First-principles data

Within r2SCAN+D3(BJ), ordered W0.5Mo0.5SSe (space group Pm, #6) is found to have a volume of 19.2 Å³/atom.

Within DFT (PBE), ordered Mg0.5Cd0.5Se (space group P6_3mc, #186) is found to have a volume of 28.4 Å³/atom.

NaCuH2O2 (space group Pm, #6) was studied in SevenNet-l3i5 (machine-learned potential), where its volume equals 10.4 Å³/atom.

Within DFT (LDA), ordered CdS0.5Se0.5 (space group P4/nmm, #129) is found to have a volume of 20.7 Å³/atom.